First-principles data

compound & space group & system & theory & remark & surface energy γ [J/m^2] \\
\hline
BiKTe2 & R-3m, rhombohedral & (10-10) facet, film thickness 3.9 Å & DFT-r2SCAN & - & 0.36 \\
AlGaN5Sc3 & Imm2, orthorhombic & (010) facet, film thickness 6.6 Å & SevenNet-l3i5 (machine-learned potential) & - & 0.94 \\
CaPd4Ga2Al & R-3m & (10-10) surface, 6.2 Å film & DFT-r2SCAN & - & 1.30 \\
CdMgSSe & P3m1, trigonal & (11-20) facet, film thickness 6.3 Å & DFT-HSE06 & - & 0.44 \\
AgPd2Y4 & R-3m, rhombohedral & (10-11) facet, film thickness 8.4 Å & DFT-HSE06 & doubtful: it includes the strain energy of another functional's geometry & 0.89 \\
Zr2Pt2GaBi & I-42d & (110) surface, 4.5 Å film & DFT (LDA) & doubtful: it includes the strain energy of another functional's geometry & 1.67 \\
La2Sb & P4/nmm & (100) surface, 9.2 Å film & DFT-PBEsol & - & 0.91 \\
Co3Rh2 & R-3m, rhombohedral & (10-11) facet, film thickness 8.9 Å & SevenNet-0 (machine-learned potential) & - & 2.03 \\
C2Nb3 & R-3c, rhombohedral & (0001) facet, film thickness 15.0 Å & PET-OMat-S (machine-learned potential) & - & 2.97 \\
CoRuTa & P63/mmc, hexagonal & (10-10) facet, film thickness 3.6 Å & MACE-MPA-0 (machine-learned potential) & - & 2.79 \\
ordered W0.5Mo0.5Pd2 & P4/mmm, tetragonal & (110) facet, film thickness 7.7 Å & DFT-r2SCAN & - & 2.22 \\
Ge2WZr2 & P4/mbm, tetragonal & (100) facet, film thickness 13.6 Å & DFT-HSE06 & doubtful: it includes the strain energy of another functional's geometry & 2.50 \\
BCuIr & Fdd2, orthorhombic & (100) facet, film thickness 8.6 Å & DFT (LDA) & doubtful: it includes the strain energy of another functional's geometry & 2.63 \\
NpSe & Fm-3m, cubic & (110) facet, film thickness 8.0 Å & DFT (LDA) & doubtful: it includes the strain energy of another functional's geometry & 1.46 \\
CaIrMg2 & Cmcm, orthorhombic & (010) facet, film thickness 10.2 Å & r2SCAN+SOC & doubtful: it includes the strain energy of another functional's geometry & 0.68 \\
GaGeLaZn2 & Imm2, orthorhombic & (010) facet, film thickness 8.6 Å & r2SCAN+SOC & - & 0.94 \\
Al3CoCu2Sc2Zr & Amm2, orthorhombic & (010) facet, film thickness 22.6 Å & HISS & doubtful: it includes the strain energy of another functional's geometry & 1.55 \\
AuZr8 & I4/mmm, tetragonal & (110) facet, film thickness 13.5 Å & DFT-PBEsol & - & 1.82 \\
Hf3Si & Pm-3m & (111) surface, 7.3 Å film & DFT-HSE06 & doubtful: it includes the strain energy of another functional's geometry & 1.76 \\
Hf2RuZn & P4/mmm & (110) surface, 11.4 Å film & r2SCAN+SOC & - & 1.94 \\
CoCuNi4 & P4/mmm, tetragonal & (101) facet, film thickness 7.2 Å & DFT-PBEsol & - & 2.58 \\
C3Hf2Zr & I4/mmm, tetragonal & (110) facet, film thickness 6.9 Å & DFT (LDA) & doubtful: it includes the strain energy of another functional's geometry & 2.20 \\
AgBaBiS3 & P21/m, monoclinic & (100) facet, film thickness 8.2 Å & PET-OMAD-S+D3(BJ) (machine-learned potential) & - & 0.81 \\
LiRuSiTa & F-43m, cubic & (110) facet, film thickness 19.1 Å & vdW-DF-cx & doubtful: it includes the strain energy of another functional's geometry & 2.55 \\
YZn2Zr & P4/mmm, tetragonal & (110) facet, film thickness 7.2 Å & DFT-HSE06 & doubtful: it includes the strain energy of another functional's geometry & 1.38 \\
Fr4OCl2 & I4/mmm & (100) surface, 8.7 Å film & N12 & doubtful: it includes the strain energy of another functional's geometry & 0.06 \\
Au2InSb & P-6m2, hexagonal & (11-20) facet, film thickness 8.6 Å & DFT (LDA) & doubtful: it includes the strain energy of another functional's geometry & 0.85 \\
CaHfN2 & R-3m, rhombohedral & (10-10) facet, film thickness 9.4 Å & r2SCAN+D3(BJ) & - & 3.62 \\
GaReSi & P4/nmm, tetragonal & (110) facet, film thickness 9.0 Å & DFT-r2SCAN & - & 2.14 \\
HgSeTeZn & P3m1, trigonal & (11-20) facet, film thickness 8.6 Å & DFT-r2SCAN & - & 0.13 \\
Co2RuTa & I4/mmm, tetragonal & (100) facet, film thickness 5.5 Å & DFT (LDA) & doubtful: it includes the strain energy of another functional's geometry & 3.69 \\
Sr3AsSb & Pmmn & (100) surface, 4.7 Å film & DFT-r2SCAN & - & 0.68 \\